Computed values

formula  symmetry  method  calculated Eg [eV]
ordered InP0.8As0.2  #160  PBEsol  0.2